Computed values

Calculations on C₁₃H₉AlBCl₆N in P1̄, triclinic with r2SCAN with spin–orbit coupling yield a spin splitting of the valence band of 0.00 meV, a valence-band spin-splitting coefficient α of 0.00 eV Å, a SOC-induced conduction-band spin splitting of 0.00 meV and a conduction-band spin-splitting coefficient α of 0.00 eV Å. Calculations on Ca1 I6 Zr1 in C2/c, monoclinic with r2SCAN+rVV10 yield a minimum Zr–I interatomic distance of 2.87 Å and a minimum Ca–I interatomic distance of 3.08 Å. Calculations on Br1 Cl5 Cs2 Tc1 in I4mm, tetragonal with r2SCAN+rVV10 yield a mean atomic volume of 30 Å³/atom. Calculations on C₄H₁₂N₆O₄S₂ in C2/c, monoclinic with r2SCAN+rVV10 yield an E_hull of 149 meV atom⁻¹, a crystal binding energy relative to isolated atoms of 4.19 eV atom⁻¹ and a crystallographic density Dx of 1.70 g cm⁻³. Calculations on Ga1 La2 Sb4 in P4̄m2, tetragonal with r2SCAN+rVV10 yield a Vzz(La) of -4.81 ×10²¹ V/m², a (Vxx − Vyy)/Vzz at the La site of 0.41, a modulus of the lanthanum nuclear quadrupole coupling e²Qq/h of 24.0 MHz, a highest-frequency La NQR line of 5.04 MHz, a Vzz(Ga) of -0.52 ×10²¹ V/m² and a (Vxx − Vyy)/Vzz at the Ga site of 0.00. Calculations on Ca4 Ga1 Ir1 in C2/c, monoclinic with r2SCAN yield a 400–700 nm absorption cross section per volume of a sphere in water in the small-particle limit of 31 μm²/μm³ and a 700–1350 nm absorption cross section per volume of a sphere in water in the small-particle limit of 6.2 μm²/μm³. Calculations on Pr2 Rh3 Si1 in R3̄m, rhombohedral with r2SCAN yield an Im ε_inter at ħω = 0.5 eV of 34, an Im ε_inter at ħω = 0.75 eV of 48, an Im ε_inter at ħω = 1 eV of 33, an Im ε_inter at ħω = 1.25 eV of 32, an Im ε_inter at ħω = 1.5 eV of 31 and an Im ε_inter at ħω = 2 eV of 25. With r2SCAN, we obtain for Rh4 Sn6 Sr1 in I4̄2m, tetragonal a 400–700 nm absorption cross section per volume of a sphere in water in the small-particle limit of 11 μm²/μm³ and a 700–1350 nm absorption cross section per volume of a sphere in water in the small-particle limit of 4.0 μm²/μm³.